Calculated properties

Task: estimate the HSE06 result for BaVS3 (barium vanadium sulfide) [Cc].
Answer: ε_inf 6.50, RI 2.55, optical anisotropy Δn 0.366, optical reflectivity at photon energies below E_g 0.190 and clamped-ion polarisability 18.3 Å³ per formula unit

Task: estimate the HSE06 result for BeP2O6 (beryllium metaphosphate) [C2221].
Answer: ε_inf 2.27, RI 1.51, optical anisotropy Δn 0.017, optical reflectivity at photon energies below E_g 0.041 and clamped-ion polarisability 8.08 Å³ per formula unit

Q: What does HSE06 give for CoZnF5 [C2/c]?
A: The ε_inf is 2.58, the RI is 1.61, the optical anisotropy Δn is 0.127, the optical reflectivity at photon energies below E_g is 0.054 and the clamped-ion polarisability is 6.98 Å³ per formula unit.

Task: estimate the HSE06 result for omeiite (OsAs2) [Pnnm].
Answer: ε_inf 15.6, RI 3.94, optical anisotropy Δn 0.450, optical reflectivity at photon energies below E_g 0.355 and clamped-ion polarisability 10.1 Å³ per formula unit

Q: What does r2SCAN give for Ba3SrMo4O16 [P1]?
A: The ε_inf is 3.40, the phonon contribution to the static permittivity is 6.07, the RI is 1.84, the optical anisotropy Δn is 0.005, the optical reflectivity at photon energies below E_g is 0.088 and the clamped-ion polarisability is 41.3 Å³ per formula unit.

Task: estimate the HSE06 result for OsMg2H6 [Fm-3m].
Answer: ε_inf 4.66, RI 2.16, optical anisotropy Δn 0.000, optical reflectivity at photon energies below E_g 0.134 and clamped-ion polarisability 9.61 Å³ per formula unit

Task: estimate the r²SCAN+U result for CoBi3O7 [Ama2].
Answer: ε_inf 8.48, phonon contribution to the static permittivity 17.1, RI 2.91, optical anisotropy Δn 0.291, optical reflectivity at photon energies below E_g 0.239 and clamped-ion polarisability 24.7 Å³ per formula unit

Task: estimate the HSE06 result for LaMgFeSnO6 [Pc].
Answer: ε_inf 4.43, RI 2.11, optical anisotropy Δn 0.019, optical reflectivity at photon energies below E_g 0.127 and clamped-ion polarisability 15.1 Å³ per formula unit

Task: estimate the HSE06 result for FeCuYBaO5 [P4mm].
Answer: ε_inf 4.72, RI 2.17, optical anisotropy Δn 0.146, optical reflectivity at photon energies below E_g 0.137 and clamped-ion polarisability 15.3 Å³ per formula unit

Q: What does HSE06 give for HoKS2 [R-3m]?
A: The ε_inf is 4.36, the RI is 2.09, the optical anisotropy Δn is 0.230, the optical reflectivity at photon energies below E_g is 0.124 and the clamped-ion polarisability is 12.7 Å³ per formula unit.

Q: What does r2SCAN give for In2MgGeO6 [R3]?
A: The ε_inf is 3.97, the phonon contribution to the static permittivity is 7.96, the RI is 1.99, the optical anisotropy Δn is 0.055, the optical reflectivity at photon energies below E_g is 0.110 and the clamped-ion polarisability is 13.1 Å³ per formula unit.

Task: estimate the r²SCAN and r²SCAN+rVV10 result for BiCuSe2 [Pnma].
Answer: ε_inf 15.8, phonon contribution to the static permittivity 13.5, RI 3.97, optical anisotropy Δn 0.277, optical reflectivity at photon energies below E_g 0.358 and clamped-ion polarisability 19.5 Å³ per formula unit

Task: estimate the r²SCAN+U and HSE06 result for RuFeBa2O6 [Fm-3m].
Answer: ε_inf 6.63, phonon contribution to the static permittivity 43.7, RI 2.57, optical anisotropy Δn 0.000, optical reflectivity at photon energies below E_g 0.194 and clamped-ion polarisability 20.1 Å³ per formula unit

Q: What does r2SCAN give for Sr2CaO3 [P-3m1]?
A: The ε_inf is 3.53, the phonon contribution to the static permittivity is 12.8, the RI is 1.88, the optical anisotropy Δn is 0.001, the optical reflectivity at photon energies below E_g is 0.093 and the clamped-ion polarisability is 10.5 Å³ per formula unit.

Task: estimate the r2SCAN result for HfBi2CaO6 [R3].
Answer: ε_inf 5.02, phonon contribution to the static permittivity 27.3, RI 2.24, optical anisotropy Δn 0.057, optical reflectivity at photon energies below E_g 0.146 and clamped-ion polarisability 20.5 Å³ per formula unit

Task: estimate the HSE06 result for CaZnOS (calcium zinc oxysulfide) [P63mc].
Answer: ε_inf 4.23, RI 2.06, optical anisotropy Δn 0.135, optical reflectivity at photon energies below E_g 0.120 and clamped-ion polarisability 8.55 Å³ per formula unit